Simulation summary

With HSEsol, we obtain for Sn₂PtSe₆ in R3̄, No. 148 a calculated band gap of 1.31 eV.
With LDA (VWN), we obtain for LaAlPbGe in P3m1, No. 156 a calculated band gap of 0.00 eV.
With HSE06, we obtain for a film, in (111) orientation, of Mn₈N (≈8 Å thick, Mn → Fe substitution at the outermost Mn sites) a calculated band gap of 0.00 eV.
With HSE06, we obtain for perovskite calcium hafnium sulfide (100) (13.9 Å slab) a calculated band gap of 2.77 eV.
Calculations on W₂MoCo₃ in Pmm2, No. 25 with LDA yield a calculated band gap of 0.00 eV.
Calculations on InAlSe₂ (100) in P1̄, No. 2 (14.8 Å slab) with LDA yield a calculated band gap of 0.99 eV.
Calculations on Y₂ZrP₃ (100) in I4/mmm, No. 139 (5.8 Å slab) with LDA yield a calculated band gap of 0.00 eV.
Calculations on Ca₂Ga₃Al in Cm, No. 8 with HSEsol yield a calculated band gap of 0.00 eV.